Simulation summary

| formula | symmetry | system | functional | remark | result |
|---|---|---|---|---|---|
| MoP (molybdenum monophosphide) | No. 187 | freestanding 1.43 nm (0001) film, 9 atomic planes, top and bottom surfaces terminated by molybdenum | RPBE on rescaled r2SCAN geometries | - | density of states at the Fermi level 0.635 states/(eV atom) |
| a-FeSi2 | - | melt-quenched, begun with parallel moments | r2SCAN on PBEsol geometries | this functional tends to overestimate metals' moments; a learned potential made the glass | density of states at the Fermi level 0.23 states/(eV atom); energy above the P4/mmm crystal 0.243 eV/atom |